First-principles data

DFT-r2SCAN predicts that Sn5Ga2Ca4 (P2/m) has a Fermi-level density of states of 0.27 per eV per atom.
DFT-r2SCAN predicts that Cu2AgTeSe (P2_1/m) has a Fermi-level density of states of 0.41 per eV per atom.
r²SCAN+rVV10 predicts that Np3PaK4S8 (R-3m) has a Fermi-level density of states of 0.28 per eV per atom.
DFT-r2SCAN gives Cu4Sr3 (Cmcm) a Fermi-level density of states of 0.54 per eV per atom.
DFT-r2SCAN gives Al3Pd4Ge (R3) a Fermi-level density of states of 0.20 per eV per atom.
r²SCAN+U gives RuNiBa2O6 (P6_3/mmc) a Fermi-level density of states of 0.30 per eV per atom.
DFT-r2SCAN predicts that Y3CuAg (Cmcm) has a Fermi-level density of states of 0.57 per eV per atom.
DFT-r2SCAN gives Al4Ca9 (I4/m) a Fermi-level density of states of 0.78 per eV per atom.
DFT-r2SCAN predicts that RhVNb6 (Pm-3) has a Fermi-level density of states of 1.01 per eV per atom.
DFT-r2SCAN predicts that Al20V2Ca (Fd-3m) has a Fermi-level density of states of 0.30 per eV per atom.
DFT-r2SCAN predicts that AlFeMnTa (F-43m) has a Fermi-level density of states of 0.38 per eV per atom.
DFT-r2SCAN gives SnGaLaGe (Pmmm) a Fermi-level density of states of 0.42 per eV per atom.
DFT-r2SCAN predicts that InIr2La5 (I4/mcm) has a Fermi-level density of states of 0.94 per eV per atom.
DFT-r2SCAN gives Cu23Lu6 (Fm-3m) a Fermi-level density of states of 0.53 per eV per atom.
DFT-r2SCAN predicts that Au3SrBa5 (P2/m) has a Fermi-level density of states of 0.76 per eV per atom.
DFT-r2SCAN predicts that Ni3Lu2B6 (Cmmm) has a Fermi-level density of states of 0.34 per eV per atom.
DFT-r2SCAN predicts that IrSrGe (P-6m2) has a Fermi-level density of states of 0.62 per eV per atom.
DFT-r2SCAN predicts that Ti10Ge3As3 (P-62m) has a Fermi-level density of states of 0.68 per eV per atom.
DFT-r2SCAN gives MnAs2 (C2/m) a Fermi-level density of states of 0.34 per eV per atom.
DFT-r2SCAN predicts that Mn2La2C2N (C2/m) has a Fermi-level density of states of 0.39 per eV per atom.
DFT-r2SCAN predicts that Pd2BaGe3 (Cmcm) has a Fermi-level density of states of 0.55 per eV per atom.
DFT-r2SCAN predicts that SnZnAu6 (C2/m) has a Fermi-level density of states of 0.36 per eV per atom.
r²SCAN+rVV10 predicts that AuTlSe (Imma) has a Fermi-level density of states of 0.031 per eV per atom.
DFT-r2SCAN gives CuAu4Al2 (R-3m) a Fermi-level density of states of 0.23 per eV per atom.